[DFT-HSE06] CuGa3P2Se2 (C2): theoretical band gap = 1.60 eV